{"compound": "Hf4 Mo1 Pb2 W1", "space_group": "#123", "system": "+3% biaxial strain in the (100) plane", "method": "rMS-RPBEl", "theoretical band gap Eg [eV]": 0.00}
{"compound": "CoNiAl", "space_group": "P3m1", "method": "LDA", "volume per atom [Å^3/atom]": 11.4}
{"compound": "orthorhombic perovskite SrZrO3", "space_group": "#62", "system": "-1.2% uniaxial strain along [100]", "method": "r²SCAN", "theoretical band gap Eg [eV]": 4.27}
{"compound": "Sn2 V1", "space_group": "#140", "method": "r²SCAN", "D(E) averaged from about 0.2 eV below to about 0.2 eV above EF [states/eV per atom]": 0.665, "energy relative to the P6422 phase [meV/atom]": -163.1}
{"compound": "Ge1 Si5", "space_group": "#13", "method": "PBEsol", "remark": "doubtful", "electron effective mass m* [m0]": 0.28}
{"compound": "Au4 S3", "space_group": "#141", "method": "PET-OMat-S (machine-learned potential)", "remark": "without LO-TO splitting", "highest phonon wavenumber at q = 0 (without LO–TO splitting) [cm-1]": 366}
{"compound": "Cd1 Pb4 Te5", "space_group": "#71", "method": "PET-OMat-S (machine-learned potential)", "volume per atom [Å^3/atom]": 34.1}
{"compound": "Si2 Te3", "space_group": "#162", "system": "+2.25% shear strain between [1-100] and [11-20]", "method": "HSE06", "theoretical band gap Eg [eV]": 0.00, "experiment": "unstrained Si2 Te3 (hexagonal, P-31c): band gap = 1.89 eV"}
{"compound": "Cd2Be2SeTe3", "space_group": "P3m1", "method": "r²SCAN", "C13 [GPa]": 30.25, "C33 [GPa]": 117.1, "C44 [GPa]": 18.57, "Poisson's ratio νH in the Hill approximation": 0.330, "polycrystalline P-wave velocity [km/s]": 3.677, "polycrystalline transverse sound velocity [km/s]": 1.853}
{"compound": "WO2", "space_group": "C2/c", "method": "r²SCAN+D3(BJ)", "avg. NN distance at the W site (4 neighbors) [Å]": 2.000}
{"compound": "SrLaCuS3", "space_group": "Cmcm", "system": "+1.6% uniaxial strain along [010]", "method": "PET-OMAD-S (machine-learned potential)", "volume per atom [Å^3/atom]": 23.1}
{"compound": "S1 Sb1", "space_group": "#164", "method": "rev-vdW-DF2", "volume per atom [Å^3/atom]": 25.4}